| compound | symmetry | system | theory | remark | result |
|---|---|---|---|---|---|
| alpha-tungsten carbide | - | - | GGA-PBE | - | density of states within about 0.2 eV of the Fermi level 0.144 states/eV per atom; Drude plasma energy (mean over directions) 3.266 eV; Drude plasma energy (in the basal plane) 3.304 eV; Drude plasma energy (along c) 3.189 eV; resistivity times mean free path, ρλ (mean over directions) 25.33 10⁻¹⁶ Ω m²; resistivity times mean free path, ρλ (in the basal plane) 23.97 10⁻¹⁶ Ω m² |
| L12 LaPd3 | Pm-3m | -1.2% biaxial strain in the (001) plane | r²SCAN | doubtful | density of states within about 0.2 eV of the Fermi level 0.230 states/eV per atom |
| Ca1 H3 Ni1 | Pm-3m | - | WC | - | density of states within about 0.2 eV of the Fermi level 0.167 states/eV per atom |
| Ge1 Ta1 W1 | P3m1 | - | r²SCAN | - | density of states within about 0.2 eV of the Fermi level 0.435 states/eV per atom; mean Fermi velocity 5.472 10⁵ m/s; shear modulus (Hill average) 66.57 GPa; Young's modulus (Hill average) 177.8 GPa; elastic constant C11 252.8 GPa; elastic constant C12 112.4 GPa |
| IrO2 | P42/mnm | at 3 GPa | DFT-LDA | - | density of states within about 0.2 eV of the Fermi level 0.460 states/eV per atom |
| Ti2HfCN2 | I4/mmm | - | vdW-DF-cx | - | density of states within about 0.2 eV of the Fermi level 0.368 states/eV per atom |
| Cu3 Sn1 | Pm-3m | - | GGA-PBE | - | density of states within about 0.2 eV of the Fermi level 0.301 states/eV per atom; mean Fermi velocity 10.60 10⁵ m/s |
| NiSi2 | Fm-3m | at 5 GPa | GGA-PBE | - | density of states within about 0.2 eV of the Fermi level 0.295 states/eV per atom; mean Fermi velocity 6.623 10⁵ m/s |
| B2 YZn | Pm-3m | +1% biaxial strain in the (001) plane | GGA-PBE | - | density of states within about 0.2 eV of the Fermi level 1.127 states/eV per atom; mean Fermi velocity 2.937 10⁵ m/s; energy relative to the unstrained cell 1.288 meV/atom; mean in-plane stress, positive in tension 0.929 GPa |
| MoPt | Pmma | +2.25% biaxial strain in the (010) plane, other dimensions held | GGA-PBEsol | - | density of states within about 0.2 eV of the Fermi level 0.730 states/eV per atom; mean Fermi velocity 3.832 10⁵ m/s; Drude plasma energy (mean over directions) 5.021 eV; resistivity times mean free path, ρλ (mean over directions) 9.482 10⁻¹⁶ Ω m²; energy relative to the unstrained cell 32.78 meV/atom; mean in-plane stress, positive in tension 14.78 GPa |
| B2 ScAg | Pm-3m | - | GGA-PBEsol | - | density of states within about 0.2 eV of the Fermi level 0.837 states/eV per atom; mean Fermi velocity 4.460 10⁵ m/s; Drude plasma energy (mean over directions) 5.001 eV; resistivity times mean free path, ρλ (mean over directions) 10.30 10⁻¹⁶ Ω m² |
| Ta | Im-3m | at 8 GPa | r²SCAN | - | density of states within about 0.2 eV of the Fermi level 1.214 states/eV per atom; mean Fermi velocity 6.411 10⁵ m/s |